Simulation summary

compound & space group & case & theory & remark & result \\
\hline
Si2Se3S & Cm, No. 8 & - & HSE06 & - & electronic part of the relative permittivity (εel) 4.44; refraction index 2.11; optical birefringence 0.425; reflectance in the transparent region below the gap 0.127; electronic part of the polarisability (αel) 20.8 Å³ per formula unit \\
Zn2SiO4 & I-42d & electrons & r2SCAN+SOC & - & thermoelectric power at 900 K and a carrier density of 1e+18 cm⁻³ -505 μV K⁻¹; thermoelectric power at 900 K and a carrier density of 1e+19 cm⁻³ -309 μV K⁻¹; thermoelectric power at 900 K and a carrier density of 1e+20 cm⁻³ -133 μV K⁻¹ \\
Ti2FePdSb2 & I-42d, No. 122 & - & r2SCAN & may be too low, without LO-TO splitting & high-frequency edge of the phonon DOS 309 1/cm \\
Ba2NbO(PO4)2F & P2_1, No. 4 & - & r2SCAN & signs depend on the cell's orientation & electronic contribution to the Pockels coefficient r22 -0.41 pm/V; electronic contribution to the Pockels coefficient r12 0.26 pm/V; electronic contribution to the Pockels coefficient r43 -0.15 pm/V; electronic contribution to the Pockels coefficient r32 -0.15 pm/V; electronic contribution to the Pockels coefficient r61 0.25 pm/V; electronic contribution to the Pockels coefficient r63 -0.05 pm/V \\